1. the reaction Si2H6* → SiH3SiH2* + H* on Si-terminated PtSi(011) (axes b < a < c) precovered with 6.3 Cl per nm², 1.58 nm² cell: optB88-vdW//rev-vdW-DF2 (remark: not checked against measurements; the surface itself rearranges) reaction energy (each species adsorbed separately) 0.39 eV
2. bare (111)-oriented Ir, band of the skeletal bend at C bonded to Co, Ir and O (mixed with the Ir-C stretch of C bonded to Co, Ir and O; skeletal bend at Co bonded to six C and three Ir; the highest in wavenumber of 3 such; one mode per cell) at the reacting site after the step CoCp(CO)2 → Co(C5H5)(CO)* + CO*, 1.0 nm² cell: r2SCAN+rVV10 (remark: such values missed their lab check in r2SCAN+rVV10; the product may have lower forms) harmonic wavenumber 524 cm-1
3. Si-O scission by HOAc (aqueous, SiO2 modeled as the cluster Si(OSiH3)2F-OSiH3), 3 further explicit waters, etchant at 1 mol/L, an alternative to the lowest path found, associative path: ωB97M-V/C-PCM//B3LYP-D4 (remark: this method missed its lab check) Gibbs energy barrier at 25 °C (largest rise from the reactants or any minimum reached first) 80.9 kJ/mol
4. GaAl7N8 (space group Cm), Pd on Al's site, an ordered alloy, on the 2a site with 4 N neighbours at a mean 1.90 Å: r2SCAN with HSE06 band edges zero phonon line (hole capture at charge -1) 2.69 eV, relaxation energy (hole capture at charge -1) 0.48 eV, mean phonon energy (hole capture at charge -1) 77 meV, lower bound on the Huang Rhys factor (hole capture at charge -1) 6.2, classical barrier to nonradiative capture (hole capture at charge -1) 2.58 eV, emission width at 300 K (hole capture at charge -1) 0.47 eV
5. the reaction AlH(CH3)2* → Al(CH3)2* + H* on Al-terminated Ni2Al3(10-11): optB88-vdW//rev-vdW-DF2 (remark: the same calculation in rev-vdW-DF2 missed its lab check) activation barrier from the adsorbed reactant 0.64 eV, energy of the transition state relative to the gas-phase reactant -1.26 eV
6. amorphous GaZnO_x (Ga/Zn = 1/1), O atom (bonded to 2 Ga and 2 Zn; 3.82 Å from the defect) at an O vacancy holding one H (charge +1; as H on metal; the missing O was bonded to 2 Ga and 1 Zn; nearest metals Ga at 1.8 Å, Ga at 1.9 Å, Zn at 2.6 Å, Zn at 2.9 Å and Ga at 3.3 Å): LAK on r2SCAN geometries (remark: such values missed their lab check; a learned potential made the glass; the sign means little, as η is near 1) quadrupole coupling C_Q of ¹⁷O 1.83 MHz
7. CH on S's site in free-standing monolayer 1T-PtS2: rev-vdW-DF2 (remark: not checked against measurements) formation energy when neutral (from graphite, H2 gas and α-S) 2.87 eV
8. SiH3N(CH3)2* → N(CH3)2* + SiH3* step on a mixed Ni/Si-terminated NiSi(111) slab carrying 1.3 co-adsorbed iPr-amd per nm², 1.54 nm² cell, iPr-amd: N,N'-diisopropylacetamidinate: harmonic transition-state theory on optB88-vdW//rev-vdW-DF2 (remark: the same calculation in rev-vdW-DF2 missed its lab check on clean surfaces' barriers; an adsorbed state may be short-lived; only an estimate, as no saddle converged; may be too fast, as any rise to the separated fragments isn't counted) log10 of the forward rate constant in s⁻¹ (200 °C) 11.1, log10 of the forward rate constant in s⁻¹ (300 °C) 11.4, log10 of the forward rate constant in s⁻¹ (400 °C) 11.7
9. CH3C(CH3)NC(CH3)NCH(CH2)CH2 on the Al-terminated (100) surface of NiAl: rev-vdW-DF2 net Bader charge on the adsorbate -3.05 e, work function change on adsorption (one adsorbate per 1.49 nm²) -0.56 eV, highest harmonic wavenumber of the adsorbate 3082 cm-1
10. InGaZnO4 (amorphous, quench rate = 3 K/ps), O atom (bonded to 2 In and 2 Zn; to 1 In and 2 Zn without the defect; 2.53 Å from the defect) at an O vacancy with one H 2.2 Å away (charge -1; as H on metal; the missing O was bonded to 1 In, 1 Ga and 2 Zn; the metals nearest to the vacant site are Ga at 1.7 Å, Zn at 1.8 Å, Zn at 2.3 Å, In at 2.4 Å and Zn at 2.9 Å): r2SCAN (remark: such values missed their lab check; a learned potential made the glass; metals trap two of the electrons, and in HSE06 such forms are almost never as stable as charge +1) quadrupole coupling C_Q of ¹⁷O -3.37 MHz, field-gradient asymmetry η 0.78
11. gas-phase protolysis Pt(CH3)(NH2)(cod) + NH3 → Pt(NH2)2(cod) + CH4, cod: 1,5-cyclooctadiene: ωB97M-V//ωB97X-D3(BJ) (remark: this method missed its lab check on transition metals' reaction enthalpies) reaction enthalpy at 298 K 1.0 kJ/mol, Gibbs energy of reaction at 100 °C and 1 bar 8.8 kJ/mol, Gibbs energy of reaction at 200 °C and 1 bar 10.8 kJ/mol, Gibbs energy of reaction at 300 °C and 1 bar 12.7 kJ/mol, Gibbs energy of reaction at 400 °C and 1 bar 14.6 kJ/mol
12. gaseous Si(nPr)(OMe)3, name: trimethoxy(propyl)silane: G0W0@ωB97X-D3(BJ)//ωB97X-D3(BJ) binding energy of occupied level 1 (counted from the highest, with levels of like energy grouped) 10.3 eV, binding energy of occupied level 2 (counted from the highest, with levels of like energy grouped) 10.9 eV, binding energy of occupied level 3 (counted from the highest, with levels of like energy grouped) 11.4 eV, binding energy of occupied level 4 (counted from the highest, with levels of like energy grouped) 11.6 eV, binding energy of occupied level 5 (counted from the highest, with levels of like energy grouped) 12.0 eV, binding energy of occupied level 6 (counted from the highest, with levels of like energy grouped) 12.1 eV